Calculated properties

crystal; space group; method; result
intermetallic BaPd2Zn; R-3m, #166; r²SCAN; volume 23.4 Å³/atom
C14H16O3S; P-1; HSE06; theoretical band gap 4.36 eV